First-principles data

reaction CpH* → (Cp)* + H* on Ni/Si-terminated NiSi(010) (axes b < a < c) by r²SCAN+rVV10//rev-vdW-DF2 (remark: the same calculation in rev-vdW-DF2 missed its lab check) → activation energy (Ea) relative to the adsorbed reactant state 0.97 eV, ETS − E(gas-phase reactant) -1.76 eV
reaction Mo(cyclo[C(CHCH3)CHCHCHCHCH])(PhEt)* → Mo(PhEt)* + cyclo[C(CHCH3)CHCHCHCHCH]* on Mo(111), PhEt: ethylbenzene by optB88-vdW//rev-vdW-DF2 (remark: the same calculation in rev-vdW-DF2 missed its lab check; the barrier may be too low, as DFT didn't follow the whole path) → activation energy (Ea) relative to the adsorbed reactant state 0.43 eV
reaction Rh(cyclo[CH2CH2CHCHCH2CHCHCH])(Cp)* → Rh(Cp)* + cyclo[CH2CH2CHCHCH2CHCHCH]* on Rh(111) by r²SCAN+rVV10//rev-vdW-DF2 (remark: the same calculation in rev-vdW-DF2 missed its lab check; a bond is so stretched that an adsorbate may be little more than its pieces; close to its periodic image, so may depend on the cell's size; DFT didn't follow the whole path; the saddle is mainly another motion than the bond's breaking; the slab's lower magnetic state isn't used) → activation energy (Ea) relative to the adsorbed reactant state 0.88 eV
CCHCHCHCC* dissociation into CCHCHCHC* and C* on Ir(211) by r²SCAN+rVV10//rev-vdW-DF2 (remark: the same calculation in rev-vdW-DF2 missed its lab check) → activation energy (Ea) relative to the adsorbed reactant state 1.05 eV
loss of one H atom from adsorbed CH3C(C)CH to the Ru(10-15) surface, leaving CH2C(C)CH* and H* by rev-vdW-DF2 (remark: this method missed its lab check) → activation energy (Ea) relative to the adsorbed reactant state 0.79 eV
transfer of NH from adsorbed Hf(NH) to the Hf/N-terminated HfN(100) surface, leaving Hf* by RPBE//rev-vdW-DF2 (remark: the program warned about an electronic state) → activation energy (Ea) relative to the adsorbed reactant state 2.31 eV
decomposition of adsorbed MoCl4 to adsorbed MoCl3 and adsorbed Cl on the silicon-terminated (10-11) face of hexagonal MoSi2 by rev-vdW-DF2 (remark: this method missed its lab check; the surface itself rearranges; the barrier may be too low, as DFT didn't follow the whole path) → activation energy (Ea) relative to the adsorbed reactant state 0.07 eV, ETS − E(gas-phase reactant) -2.46 eV
loss of the acac ligand from Al(acac)(CH3)2* yielding Al(CH3)2* + acac* on the Al/Ir termination of IrAl(110), acac: acetylacetonate by r²SCAN+rVV10//rev-vdW-DF2 (remark: the same calculation in rev-vdW-DF2 missed its lab check; a bond is so stretched that an adsorbate may be little more than its pieces; the saddle has no imaginary mode on a rigid slab; the barrier may be far too high, as the path may not begin at the reactant's lowest pose; DFT didn't follow the whole path) → activation energy (Ea) relative to the adsorbed reactant state 1.36 eV